Computed values

At the HISS level, Al2ZnS4 [I-4] shows a computed Eg (HISS) of 4.74 eV and a computed Eg^dir − Eg (HISS) of 0.03 eV. As measured, Al2ZnS4 (spinel, Fd-3m) has a band gap of 3.42 eV. At the HISS level, BN [R3m] shows a computed Eg (HISS) of 7.44 eV and a computed Eg^dir − Eg (HISS) of 2.50 eV. In the lab, BN (phase not stated) shows a band gap of 6.4 eV (300 K, indirect).